crystal & system & functional & remark & result \\
\hline
RhF$_6$ + AlH$_3$ → RhHF$_5$ + AlH$_2$F (gas-phase ligand exchange) & - & PBE0-D3(BJ)//ωB97X-D3(BJ) & not checked against measurements; a species has a lower, rearranged form & heat of reaction ΔH at 298 K -239.1 kJ mol⁻¹ \\
gas-phase reaction CH3OH → CH3 + OH & - & PBE0-D3(BJ) & - & ΔH$_{rxn}$ at 298 K 375.5 kJ mol⁻¹; reaction entropy ΔS at T = 298 K and p = 1 bar 140 J/(mol K) \\
RhCl(CO)$_2$ + SiH$_2$I$_2$ → RhI(CO)$_2$ + SiH$_2$ClI (gas-phase ligand exchange) & - & CCSD(T)//ωB97X-D3(BJ) & not checked against measurements & heat of reaction ΔH at 298 K -46.8 kJ mol⁻¹ \\
gas-phase reaction RuO4 + Si(OH)(NH2)3 → RuO3(OSi(NH2)3)(OH) & second reactant: a molecular model of a silanol on nitride; surface modeled: silicon nitride & ωB97M-V//ωB97X-D3(BJ) & not checked against measurements; a species has a lower, rearranged form & heat of reaction ΔH at 298 K 94.1 kJ mol⁻¹; ΔG$_r$ at 1 bar and 100 °C 157.3 kJ mol⁻¹; ΔG$_r$ at 1 bar and 200 °C 175.2 kJ mol⁻¹; ΔG$_r$ at 1 bar and 300 °C 193.1 kJ mol⁻¹; ΔG$_r$ at 1 bar and 400 °C 210.9 kJ mol⁻¹ \\
gas-phase reaction SiH3Cl → SiH2Cl + H & - & r2SCAN+rVV10//PBE0-D3(BJ) & not checked against measurements & ΔH$_{rxn}$ at 298 K 364.2 kJ mol⁻¹ \\
the gas-phase reaction Si(nPr)(NMe2)3 → SiH(NMe2)3 + propene & - & PBE0-D3(BJ) & not checked against measurements & heat of reaction at 298 K (ΔH, negative if exothermic) 127.4 kJ mol⁻¹; reaction entropy ΔS$_r$ (298 K, 1 bar) 177 J/(mol K) \\
gas-phase reaction PH2(SiH3) → PH + SiH4 & - & PBE0-D3(BJ) & not checked against measurements & heat of reaction at 298 K (ΔH, negative if exothermic) 242.7 kJ mol⁻¹; reaction entropy ΔS$_r$ (298 K, 1 bar) 121 J/(mol K) \\
gas-phase reaction BHBr2 → BBr + HBr & - & r2SCAN-D4//PBE0-D3(BJ) & not checked against measurements & ΔH$_{rxn}$ at 298 K 360.1 kJ mol⁻¹ \\
the gas-phase reaction Ru(C2H5)Cp(CO)2 + Si(NH2)4 → Ru(NHSi(NH2)3)Cp(CO)2 + C2H6 & second reactant: a molecular model of an amino group; surface modeled: silicon nitride & ωB97M-V//ωB97X-D3(BJ) & not checked against measurements & heat of reaction ΔH at 298 K 13.6 kJ mol⁻¹; ΔG$_r$ at 1 bar and 100 °C 18.5 kJ mol⁻¹; ΔG$_r$ at 1 bar and 200 °C 20.7 kJ mol⁻¹; ΔG$_r$ at 1 bar and 300 °C 23.0 kJ mol⁻¹; ΔG$_r$ at 1 bar and 400 °C 25.6 kJ mol⁻¹ \\
gas-phase addition Mo((CH3)3CN)2(N(CH3)2)2 + NH3 → Mo((CH3)3CNH)((CH3)3CN)(N(CH3)2)2(NH2) & - & r2SCAN-D4//ωB97X-D3(BJ) & not checked against measurements & heat of reaction ΔH at 298 K 19.8 kJ mol⁻¹ \\
gas-phase reaction CH2NCCH → CHCNCH + H & - & r2SCAN-D4//PBE0-D3(BJ) & - & ΔH$_{rxn}$ at 298 K 396.3 kJ mol⁻¹ \\
the gas-phase reaction BBr3 + NH3 → BBr2(NH2) + HBr & - & r2SCAN-D4//PBE0-D3(BJ) & not checked against measurements & heat of reaction at 298 K (ΔH, negative if exothermic) -63.7 kJ mol⁻¹ \\
gas-phase reaction Al(EtCp)I2 → AlHI2 + cyclo[C(CHCH3)CHCHCHCH] & - & ωB97M-V//PBE0-D3(BJ) & not checked against measurements & ΔH$_{rxn}$ at 298 K 200.1 kJ mol⁻¹ \\
gas-phase reaction PbH4 → PbH2 + H2 & - & ωB97M-V//PBE0-D3(BJ) & not checked against measurements & heat of reaction at 298 K (ΔH, negative if exothermic) -13.3 kJ mol⁻¹; reaction Gibbs free energy at 298 K and 1 bar -52 kJ mol⁻¹; reaction Gibbs free energy at 500 K and 1 bar -79 kJ mol⁻¹; reaction Gibbs free energy at 700 K and 1 bar -106 kJ mol⁻¹ \\
Cu(dmap)2 + H → Cu(CH$_3$N(CH$_2$)CH$_2$CH(CH$_3$)O)(dmap) + H$_2$ abstraction channel in the gas phase & dmap: 1-dimethylamino-2-propoxide & r2SCAN-D4//ωB97X-D3(BJ) & the same calculation in ωB97M-V missed its lab check on transition metals' reaction enthalpies & heat of reaction ΔH at 298 K -155.7 kJ mol⁻¹ \\
gas-phase reaction Ta(NEtMe)5 + HF → TaF(NEtMe)4 + HNEtMe & - & PBE0-D3(BJ) & not checked against measurements & heat of reaction at 298 K (ΔH, negative if exothermic) -114.7 kJ mol⁻¹; reaction entropy ΔS$_r$ (298 K, 1 bar) 65 J/(mol K) \\